Simulation summary

NaLiTe (space group Pnma), (0 0 1) face, film thickness 8.3 Å
functional: MACE-MPA-0 (machine-learned potential)
surface energy σ: 0.3 J/m²

TaMo (space group C2/m), (1 0 0) face, film thickness 4.0 Å
functional: MS0
remark: doubtful: it includes the strain energy of another functional's geometry
surface energy σ: 3.1 J/m²

La2NBi (space group P4/nmm), (1 0 0) face, film thickness 4.8 Å
functional: BLYP
remark: doubtful: it includes the strain energy of another functional's geometry
surface energy σ: 0.5 J/m²

YAlSi (space group I41md), (110) surface, 5.7 Å film
functional: r²SCAN+SOC
remark: doubtful: it includes the strain energy of another functional's geometry
surface energy σ: 1.2 J/m²

LuAP (LuAP), (0 0 1) face, film thickness 5.1 Å
functional: PBEsol
surface energy σ: 1.6 J/m²

Sc3Ru3BP2 (space group P-62m), (10-10) face, film thickness 11.3 Å
functional: SevenNet-0 (machine-learned potential)
surface energy σ: 1.6 J/m²

Ge3Te4 (space group C2/m), (110) surface, 11.4 Å film
functional: GAM
remark: doubtful: it includes the strain energy of another functional's geometry
surface energy σ: -0.1 J/m²

Sc3NiAl3Si2 (space group P-62m), (10-10) face, film thickness 17.0 Å
functional: HSE06
remark: doubtful: it includes the strain energy of another functional's geometry
surface energy σ: 1.4 J/m²

Pd6CuAl2 (space group Fmmm), (1 0 0) face, film thickness 4.0 Å
functional: HSE06
remark: doubtful: it includes the strain energy of another functional's geometry
surface energy σ: 1.5 J/m²

Ga3Al2P4Sb (space group Imm2), (0 1 0) face, film thickness 7.9 Å
functional: r²SCAN+SOC
remark: doubtful: it includes the strain energy of another functional's geometry
surface energy σ: 0.8 J/m²

Pd3Se (space group Cmcm), (1 0 0) face, film thickness 7.7 Å
functional: PET-OMat-S (machine-learned potential)
surface energy σ: 1.2 J/m²

SrNi2Si (space group Pmmn), (100) surface, 6.0 Å film
functional: r2SCAN
surface energy σ: 1.4 J/m²